Simulation summary

formula  case  functional  remark  result
an O vacancy with added Cl near the interface of SiO2 on Si(001) (model 2)  0.8 Å into the Si from interface 1  HISS  one site in one model; not checked against measurements  passivation reaction energy (negative if exothermic) exchanging atoms with Cl2 molecules (Fermi level at mid-gap of Si) -0.65 eV; passivation reaction energy (negative if exothermic) from HCl, releasing 1/2 H2 (Fermi level at mid-gap of Si) 0.37 eV
an S vacancy with added Cl near the interface of amorphous HfO2 on monolayer WS2  1.5 Å into the monolayer WS2 from interface 1  HSE06+D3(BJ)  one site in one model; not checked against measurements  passivation reaction energy (negative if exothermic) exchanging atoms with Cl2 molecules (Fermi level at mid-gap of monolayer WS2) -2.64 eV; passivation reaction energy (negative if exothermic) from HCl, releasing 1/2 H2 (Fermi level at mid-gap of monolayer WS2) -1.66 eV
Ga dangling bond with three N back-bonds plus an added Cl atom near the interface between SiO$_{2}$ and the polar faces of Al$_{0.25}$Ga$_{0.75}$N  0.5 Å into the Al0.25Ga0.75N from interface 1, the metal face, (0001), of Al0.25Ga0.75N against SiO2  HSE06  one site in one model; the site was built around H, so may be tight; a lower structure may be missing; the passivant also bonds to other atoms; not checked against measurements  passivation reaction energy (negative if exothermic) exchanging atoms with Cl2 molecules (Fermi level at mid-gap of Al0.25Ga0.75N) -1.83 eV; passivation reaction energy (negative if exothermic) from HCl, releasing 1/2 H2 (Fermi level at mid-gap of Al0.25Ga0.75N) -0.85 eV
a Ge dangling bond (backed by two Si and one Ge) with added Cl near the interface of SiO2 on relaxed Si0.5Ge0.5(001)  1.4 Å into the Si0.5Ge0.5 from interface 1  HISS  one site in one model; the site was built around H, so may be tight; a lower structure may be missing; not checked against measurements  passivation reaction energy (negative if exothermic) exchanging atoms with Cl2 molecules (Fermi level at mid-gap of Si0.5Ge0.5) -1.65 eV; passivation reaction energy (negative if exothermic) from HCl, releasing 1/2 H2 (Fermi level at mid-gap of Si0.5Ge0.5) -0.63 eV
regular C-C bond with added Cl in interface model 4 of SiO$_{2}$ on the polar faces of 4H-SiC  1.1 Å into the 4H-SiC from interface 1, the Si face, (0001), of 4H-SiC against SiO2  HISS  one site in one model; the passivant doesn't stay bonded at the defect; its depth differs with its charge; not checked against measurements  passivation reaction energy (negative if exothermic) exchanging atoms with Cl2 molecules (Fermi level at mid-gap of 4H-SiC) 1.13 eV; passivation reaction energy (negative if exothermic) from HCl, releasing 1/2 H2 (Fermi level at mid-gap of 4H-SiC) 2.15 eV
•Al≡N3 dangling bond with an added Cl, near the interface of Si$_{3}$N$_{4}$ on polar-face Al$_{0.25}$Ga$_{0.75}$N  0.7 Å into the Al0.25Ga0.75N from interface 1, the metal face, (0001), of Al0.25Ga0.75N against Si3N4  r2SCAN  one site in one model; the site was built around H, so may be tight; a lower structure may be missing; not checked against measurements  passivation reaction energy (negative if exothermic) exchanging atoms with Cl2 molecules (Fermi level at mid-gap of Al0.25Ga0.75N) -1.23 eV; passivation reaction energy (negative if exothermic) from HCl, releasing 1/2 H2 (Fermi level at mid-gap of Al0.25Ga0.75N) -0.26 eV